Calculated properties

We ran PET-MAD-S 1.6 (machine-learned potential) on GaInSb2 (Cm) and found that its lowest optical phonon at the zone centre (negative if imaginary) is 38.21 cm⁻¹. When ZrTiN2 (P4/mmm) (-0.8% biaxial strain in the (001) plane) is calculated with PET-OMAD-S (machine-learned potential), the lowest optical phonon at the zone centre (negative if imaginary) is 229.1 cm⁻¹.